| Formula | Symmetry | System | Method | Remark | Result |
|---|---|---|---|---|---|
| RuCp2 adsorbed on Al-terminated RuAl(100) precovered with 6.2 CH3 per nm² | - | 1.61 nm² surface supercell | RPBE//rev-vdW-DF2 | the same calculation in rev-vdW-DF2 missed its lab check on clean surfaces | adsorption energy (negative if bound) 1.02 eV; change in adsorption energy from the clean surface (positive if weaker) 0.86 eV |
| the gas-phase dissociative ionization e⁻ + Ru(CO)3(PH3) → Ru(CO)3 + PH3⁺ + 2 e⁻ | - | - | CCSD(T)//ωB97X-D3(BJ) | not checked against measurements; some of this molecule's thresholds have a large triples correction | thermochemical threshold energy at 0 K 11.41 eV |
| Al vacancy near the interface of Si₃N₄ deposited on the polar faces of Al₀.₂₅Ga₀.₇₅N | - | site 5.8 Å inside Al₀.₂₅Ga₀.₇₅N from interface 1, where the metal face (0001) of Al₀.₂₅Ga₀.₇₅N meets Si₃N₄, with 4 N nearest neighbours | TASK | one site in one model; the same calculation in HSE06 missed its lab check | transition level above valence band of Al0.25Ga0.75N (0/-1) 1.01 eV; transition level above valence band of Al0.25Ga0.75N (-1/-2) 1.42 eV; transition level above valence band of Al0.25Ga0.75N (-2/-3) 1.86 eV |
| clean CoSi₂(111) surface with Si–Co–Si trilayer termination | - | C atom (bonded to 3 H and N; one of 4 alike) of intact adsorbed SiMe2(NMe2)2, adsorption density 0.91 nm⁻² | r²SCAN ΔSCF on r²SCAN+rVV10 geometries | not checked against measurements; the hole is probably overscreened in this small cell | core-level C 1s binding-energy shift (relative to C bonded to 3 H and N in gaseous SiMe2(NMe2)2, after adding the adsorbate-free surface's work function) 0.14 eV |
| amorphous Ga-Zn-O with Ga:Zn = 5:1 | - | H atom (no metal; nearest O at 2.75 and 2.83 Å; H at 0.746 Å) at an O vacancy with two H 2.3 and 2.4 Å away (charge +1; as H2; the missing O was bonded to 3 Ga; the metals nearest to the vacant site are Ga at 1.7 Å, Ga at 2.6 Å, Ga at 2.8 Å, Ga at 2.9 Å and Ga at 3.4 Å) | LAK on r²SCAN geometries | a learned potential made the glass; this form is never the stable one in HSE06 | net s spin on the atom (in its PAW sphere) 0.001 electrons |
| cubic ZrN | #225 | stretched along [111] with all other stress components relaxed to a constant 8 GPa hydrostatic pressure, stress and strain in excess of their hydrostatic values | r²SCAN | past the first instability in r2SCAN | distance between the Zr-N neighbours that the load stretches most (at 22.5% tensile strain) 2.393 Å; distance between the Zr-N neighbours that the load stretches most (at 25% tensile strain) 2.412 Å; distance between the Zr-N neighbours that the load stretches most (at 27.5% tensile strain) 2.432 Å; distance between the Zr-N neighbours that the load stretches most (at 30% tensile strain) 2.453 Å; distance between the Zr-N neighbours that the load stretches most (at 32.5% tensile strain) 2.475 Å; distance between the Zr-N neighbours that the load stretches most (at 35% tensile strain) 2.497 Å |
| wurtzite AlN with Zn on 16.7% of the cation sites and Ge on 16.7% of the cation sites | - | stress-free, one quasi-random Al32Zn8Ge8N48 cell, uniform polarization reversal through the layered hexagonal structure | r²SCAN+rVV10 | - | volume per cation site (at the transition state) 20.33 Å³; c/a ratio (at the transition state) 1.304; calculated band gap (at the transition state) 1.53 eV |
| surface reaction SiH(CH₃)₂_ads → Si(CH₃)₂_ads + H_ads on single-crystal Pt(111) | - | - | harmonic transition-state theory on rev-vdW-DF2 | this method missed its lab check on barriers; no saddle was found on the path | log10 of the forward rate constant in s⁻¹ (200 °C) 12.9; log10 of the forward rate constant in s⁻¹ (300 °C) 13.0; log10 of the forward rate constant in s⁻¹ (400 °C) 13.1; log10 of the backward rate constant in s⁻¹ (300 °C, per site at unit coverages) 2.7 |
| C | Fd-3m | interstitial Ar, neutral | HSE06 | from a small supercell, whose images affect the defect strongly | on-site force constant of Ar (softest direction) 20.5 eV/Å²; on-site force constant of Ar (intermediate direction) 61.5 eV/Å²; on-site force constant of Ar (stiffest direction) 86.4 eV/Å² |
| hafnon (HfSiO₄) | - | missing oxygen atom next to a silicon antisite on the hafnium site (v_O–Si_Hf), charge +1, spin 1/2, about Cs symmetry, nucleus: O with 2 Si at 1.65 to 1.98 Å and 1 Hf at 2.25 Å, 3.98 Å from the atom with the most spin | HSE06 | this charge is never the stable one | isotropic ¹⁷O hyperfine coupling a -6.31 MHz; axial ¹⁷O hyperfine coupling b (A∥ = a + 2b) -1.01 MHz; quadrupole coupling eQVzz/h of ¹⁷O 5.18 MHz; field-gradient asymmetry η 0.30; net spin on the atom (in its Voronoi cell) 0.022 electrons; net s spin on the atom (in its PAW sphere) 0.001 electrons |
| Si monovacancy near the interface between HfO₂ and Si(001) | - | 1.6 Å into the Si from interface 2, the lower (001) face of Si against HfO2, at a site bonded to 4 Si | HSE06 | one site in one model; the defect moves or rebonds away from this site; includes a wider rearrangement of the stack; not converged with the cell's size; a charge may be bound only by the small cell; this method missed its lab check; includes rebonding | mass-weighted displacement ΔQ between the charge states (+1/-1) 28.1 amu^½ Å |
| Zn-doped GaSb (F-43m, 2.7×10²⁰ cm⁻³, 1.56% of Ga sites substituted) | - | ordered doping with neutral centers, lattice parameters constrained to undoped r2SCAN+rVV10 values, excluding spin-orbit coupling | r²SCAN | the same calculation in HSE06 missed its lab check | calculated change in the band gap (undoped host with as many holes in jellium) 0.000 eV; rise of the absorption edge (undoped host with as many holes in jellium) 0.308 eV; optical effective mass (undoped host with as many holes in jellium) 0.305 m_e; unscreened plasma energy (undoped host with as many holes in jellium) 1.12 eV |
| zircon (ZrSiO₄) | - | titanium interstitial (Tiᵢ) | r²SCAN | - | Bader charge of the Ti atom (defect charge +4) 2.27 e; Bader charge of the Ti atom (defect charge +3) 1.99 e; Bader charge of the Ti atom (defect charge +2) 1.69 e; Bader charge of the Ti atom (defect charge -1) 1.53 e; Bader charge of the Ti atom (defect charge -2) 1.36 e |
| clean monoclinic ZrO₂(1̄11) slab | - | O atom (bonded to C and Si, and to Zr of the surface) of intact adsorbed SiMe3(OMe), adsorption density 0.75 nm⁻² | HSE06 ΔSCF on r²SCAN+rVV10 geometries | its lab check passed, but had no case like this; at best metastable, as a reacted form is lower | core-level O 1s binding energy (from the vacuum level of the adsorbate-free surface, calibrated to one measured line) 538.10 eV; core-level O 1s binding-energy shift (relative to the substrate's own line) 2.92 eV |
| amorphous indium gallium zinc oxide with an atomic ratio of In:Ga:Zn = 1:3:6 | - | Zn atom (with a share of the trapped electrons; neighbours O at 1.97, 2.08 and 2.12 Å; nearest metal In at 2.59 Å; 4.32 Å from the defect) at interstitial H (charge -1; as a hydroxyl; nearest metals Zn at 2.4 Å, Zn at 2.4 Å, Ga at 2.6 Å, In at 2.7 Å and Ga at 3.0 Å) | HSE06 ΔSCF on r²SCAN geometries | not checked against measurements; a learned potential made the glass; metals trap two of the electrons, and in HSE06 such forms are almost never as stable as charge +1; includes a lasting rearrangement of the glass; without the cell's charged background, about 0.2 eV higher per unit of positive charge | core-level Zn 2p binding-energy shift (relative to its element's mean in the defect-free film) -0.19 eV |
| cubic InP | #216 | interstitial H atom at a coherent twin interface on the (111) plane, rotation twin, charge state +1, relative to its most stable bulk site on the lower-energy side of the polar boundary | r²SCAN (VASP) | not checked against measurements; a relaxation didn't converge; uncertain by about 0.005 eV from the potential step across the fault | site energy (5.0 Å from the fault's middle towards the cation face, beside 1 P) 0.007 eV; site energy (5.2 Å from the fault's middle towards the anion face, beside 1 P) 0.023 eV; site energy (7.3 Å from the fault's middle towards the anion face, beside 1 P) 0.270 eV; site energy (8.5 Å from the fault's middle towards the cation face, beside 1 P) 0.008 eV |
| Ge on Si's site near the interface of SiO2 on Si0.5Ge0.5(001) strained to Si | - | 2.2 Å deep in the a-SiO₂ layer measured from interface 1, bonded to 4 O | HSE06 | one site in one model | net spin moment (charge state 0) 0.00 μB; length of the Ge atom's shortest bond, to O (charge state 0) 1.742 Å; intrinsic atomic orbital (IAO) charge of the Ge atom (charge state 0) 1.24 e |
| N(CH₃)₂-precovered (3.9 nm⁻²), Si-terminated NbSi₂(101̄2) with adsorbed SiH₃SiH₂SiH₂ | - | 1.53 nm² surface supercell | rev-vdW-DF2 | this method missed its lab check on clean surfaces; the layer rearranges into a higher form than its reference, and a lower one may exist; an adsorbate has partly split; an adsorbed state may be short-lived | formation energy (against SiH4(g) and H2(g)) -0.51 eV; change in adsorption energy from the clean surface (positive if weaker) 1.18 eV |
| gaseous SnF4(C2H4)⁻ | - | doublet, in loosely held pieces, anion of: (ethylene)tetrafluorotin | ωB97X-D3(BJ) | - | shortest Sn-F distance 1.945 Å; shortest Sn-C distance 4.319 Å |
| amorphous indium gallium zinc oxide with an atomic ratio of In:Ga:Zn = 5:1:6 | - | O atom (bonded to 1 In and 3 Zn; 3.04 Å from the defect) at an O vacancy (charge 0; the missing O was bonded to 2 In and 2 Zn; nearest metals In at 1.6 Å, In at 1.9 Å, Zn at 2.3 Å, Zn at 2.7 Å and Zn at 2.9 Å) | r²SCAN | not checked against measurements; a learned potential made the glass; with the core hole its sign may differ | initial-state O 1s binding-energy shift (relative to its element's mean in the defect-free film) -0.11 eV; initial-state O 1s binding-energy shift (relative to the same atom without the defect) 0.14 eV |
| wurtzite AlN | #186 | missing aluminum atom next to scandium at the aluminum position (v_Al–Sc_Al), total magnetic moment 2 μB for q = -1 and 1 μB for q = -2 | DD-r²SCAN | such values missed their lab check | relaxation energy (charge -1, from the geometry of charge -2) 0.82 eV; Huang Rhys factor (charge -1, from the geometry of charge -2) 13; effective phonon energy (charge -1, along the -1/-2 configuration coordinate) 56 meV; relaxation energy (charge -2, from the geometry of charge -1) 0.85 eV; Huang Rhys factor (charge -2, from the geometry of charge -1) 13; effective phonon energy (charge -2, along the -1/-2 configuration coordinate) 59 meV |
| decomposition of adsorbed CH₃CH to adsorbed CH₃ and adsorbed CH on the Ir(100) surface | - | - | rev-vdW-DF2 | - | C-C distance in the transition state (breaking bond) 1.89 Å; magnitude of the transition state's imaginary frequency (rigid slab) 493 cm-1; net Bader charge on the adsorbate in the transition state -0.17 e; zero-point correction to the forward barrier -0.07 eV |
| the reaction AlH(CH3)2* → Al(CH3)2* + H* on Al-terminated Al3Ti(110) precovered with 10.0 Cl per nm² | - | 1.4 nm² cell | optB88-vdW//rev-vdW-DF2 | the same calculation in rev-vdW-DF2 missed its lab check on clean surfaces' barriers; the layer has a lower arrangement that the search missed; the barrier may be far too high, as the path may not begin at the reactant's lowest pose; the saddle has no imaginary mode on a rigid slab; the surface itself rearranges; may include a further rebuilding of the surface; it binds differently on the clean surface | energy of the transition state less that on the clean surface, both relative to the gas -0.16 eV |
| initially bare TiN(100), then modified (N replaced by O: 2.8 per nm²) | - | recoil ejection of TiO2 from the surface, kick along the outward normal to the group TiO2 as a whole with ligands that it shared with its neighbours, which has 3 Ti-N and 8 O-Ti bonds to the surface and whose Ti lies 0.22 Å below the highest atom, 0.71 nm² cell at 0 K, one trajectory after a recoil of 16.18 eV | r²SCAN molecular dynamics | - | magnetic moment within the TiO2's atomic spheres (at 8.63 fs) 0.70 μB; magnetic moment within the TiO2's atomic spheres (at 17.86 fs) 0.91 μB; magnetic moment within the TiO2's atomic spheres (at 27.6 fs) 0.91 μB; magnetic moment within the TiO2's atomic spheres (at 40.03 fs) 0.66 μB; magnetic moment within the TiO2's atomic spheres (at 53.67 fs) 0.46 μB; magnetic moment within the TiO2's atomic spheres (at 69.93 fs) 1.00 μB |